1. Ge3P4 in P-43m, neutral P vacancy, 28-atom cell: LDA theoretical highest occupied to lowest unoccupied eigenvalue gap 0.000 eV
2. (1 1 0) ordered Hf0.4Zr0.6N surface in I4/mmm, t_film = 9.1 Å: r²SCAN density of electronic states g(E) within roughly 0.2 eV on either side of the Fermi level 0.377 states/eV per atom
3. (10-10) Y2Ir3Ga surface in P63/mmc, t_film = 4.7 Å: r²SCAN surface energy per unit area 1.91 J m-2
4. silver antimony sulfide (AgSbS2) in P2/c: r²SCAN formation enthalpy -0.24 eV per atom [measured: AgSbS2 (phase not stated): formation enthalpy -0.267 eV/atom (298 K, EMF)]
5. ordered Ga0.5Al0.5As in P3m1, neutral arsenic vacancy (site 2 of 6), supercell size: 36 atoms, reference: pure elements: r²SCAN energy of formation 3.75 eV
6. rock salt potassium chloride in Fm-3m: GGA-PBEsol mean high-frequency relative permittivity 2.386, orientationally averaged refractive index in the long-wavelength limit 1.545, ne − no 0.000 [measured: electronic permittivity 2.13 (NaCl structure, square of refractive index), refractive index 1.45 (at 10600 nm)]
7. InSbSSe2, neutral selenium vacancy (next to 3 Sb) in a sheet, supercell size: 35 atoms, reference: pure elements: r2SCAN+D3(BJ) (remark: doubtful: it includes the strain energy of another functional's geometry) energy of formation 1.62 eV
8. (1 0 0) Cd2HgSSe2 surface in I-4m2, t_film = 4.3 Å: r²SCAN E_vac − E_VBM 5.73 eV
9. Ga5Al3N4P4 in R3m, carbon dopant on a nitrogen site (site 2 of 4), 1/12 substitution: GGA-PBEsol substitution energy 2.30 eV
10. Y2PtNi3Si4 in P-4m2, lead dopant on a silicon site (site 1 of 3), 1/16 substitution: GGA-PBEsol density of electronic states g(E) within roughly 0.4 eV on either side of the Fermi level 0.480 states/eV per atom
11. SrYCuSTe2 in Cmcm: HSE energy at which optical absorption first reaches 10 per micrometre 2.940 eV, power reflection coefficient at 589 nm 26.93 %, index of refraction at 589 nm 3.149, extinction coefficient κ (λ = 589 nm) 0.152, index of refraction at 193 nm 2.093, extinction coefficient κ (λ = 193 nm) 1.895
12. Sc2AlInN4 in Pm: r²SCAN formation enthalpy -1.35 eV per atom
13. NaLiZnTe2 in P3m1, (11-20) surface, 6.6 Å film: MS-B86bl E_vac − E_VBM 5.06 eV
14. ZrSn4S7Se3 in P3m1: r2SCAN+D3(BJ) unit-cell parameter a 3.706 Å, c lattice constant 30.06 Å
15. BN in F-43m, Cl substituting for N, 1 in 16: LDA theoretical widest gap in the density of states around EF 2.539 eV, theoretical highest occupied to lowest unoccupied eigenvalue gap 0.000 eV [measured: undoped BN (zincblende, F-43m): band gap 6.4 eV (300 K)]
16. SrMg4La in F-43m, neutral oxygen interstitial defect, supercell size: 24 atoms, reference: pure elements: SevenNet-0 (machine-learned potential) energy of formation -5.06 eV
17. SrCa8Mg4 in I4/mmm: optB88-vdW density of electronic states g(E) within roughly 0.4 eV on either side of the Fermi level 1.050 states/eV per atom
18. Sc2CoSnO6 in R3: r²SCAN unit-cell parameter a 5.298 Å, c lattice constant 14.24 Å
19. Ti5Ge3 in P63/mcm, copper dopant on a germanium site, 1/12 substitution: HSE substitution energy 2.31 eV
20. Y3Cu3AlIn2 in Amm2: PET-OMat-S (machine-learned potential) speed of sound (shear waves, polycrystal) 2.579 km s⁻¹, Debye temperature ΘD from the average sound velocity 311.8 K
21. (11-20) LuAgTe2 surface in P-3m1, t_film = 10.6 Å: HLE17 (remark: doubtful: the run may have ended in a false, metastable or unconverged electronic or spin state) E_vac − E_VBM 6.29 eV
22. ordered Ti2In0.5Ga0.5 in C2/m: GGA-PBEsol (remark: without LO-TO splitting) ω_max(Γ) 284 cm-1
23. (1 1 0) Hf5CoZn4 surface in P4/mmm, t_film = 9.1 Å: r2SCAN+rVV10 density of electronic states g(E) within roughly 0.2 eV on either side of the Fermi level 0.792 states/eV per atom
24. YAuBi2, (101)-cut slab, t_film ≈ 8 Å, surface ∥ parent {112}_tet, Sn replacing the outermost Bi: HSE theoretical Eg 0.00 eV